DFT results

Compound; Space group; Case; Theory; Remark; Top optical phonon [cm-1]
Cd4Zn2Se5Te; No. 156; -; Stillinger-Weber (force field); without LO-TO splitting; 311
Ag2PtCu4Al3; P3m1; -; MACE-MPA-0 (machine-learned potential); without LO-TO splitting; 334
Ti2VMoC4; No. 12; -; GGA-PBEsol; without LO-TO splitting; 743
Hf3Ta2C3N2; No. 139; -; GGA-PBEsol; without LO-TO splitting; 658
VNi; P4/mmm; -; HSE; without LO-TO splitting; 289
Ba2SbTaO6; No. 148; under an applied pressure of 6 GPa; GGA-PBEsol; without LO-TO splitting; 783
SrCrFeP2; No. 119; -; HSE; "doubtful; without LO-TO splitting"; 354
Zn2MgSi2O7; P-421m; -; SevenNet-0 (machine-learned potential); without LO-TO splitting; 1040
Pd4Ni4Si3Ge; No. 107; -; r²SCAN; without LO-TO splitting; 421
C12H12O4; C2/m; at 4.5 GPa; rVV10; without LO-TO splitting; 3180
Fe4Ni5; No. 87; -; GGA-PBEsol; without LO-TO splitting; 295
SbGaN2; No. 166; -; GGA-PBEsol; without LO-TO splitting; 452